r2SCAN gives Ti3Nb2Al3 (Immm) (remark: metallic, and in good metals electrons carry most of the heat) a Pugh's ratio B/G of 2.17, a speed of sound (longitudinal) of 6.40 km/s, a shear sound velocity of 3.42 km/s, an average sound velocity of 3.82 km/s, a Debye temperature of 444 K and a minimal lattice thermal conductivity (k_min) of 1.1 W/m·K.
r2SCAN+rVV10 predicts that C4H4CuN3O3 (Pnma) has a Pugh's ratio B/G of 1.93, a speed of sound (longitudinal) of 4.28 km/s, a shear sound velocity of 2.37 km/s, an average sound velocity of 2.64 km/s, a Debye temperature of 365 K and a minimal lattice thermal conductivity (k_min) of 1.1 W/m·K.
r2SCAN gives La3MgZn2 (P4/mmm) (remark: metallic, and in good metals electrons carry most of the heat) a Pugh's ratio B/G of 1.91, a speed of sound (longitudinal) of 3.58 km/s, a shear sound velocity of 1.99 km/s, an average sound velocity of 2.21 km/s, a Debye temperature of 217 K and a minimal lattice thermal conductivity (k_min) of 0.46 W/m·K.
r2SCAN+U predicts that AgBiCo2F8 (Cmmm) has a Pugh's ratio B/G of 5.26, a speed of sound (longitudinal) of 4.25 km/s, a shear sound velocity of 1.66 km/s, an average sound velocity of 1.88 km/s, a Debye temperature of 229 K and a minimal lattice thermal conductivity (k_min) of 0.71 W/m·K.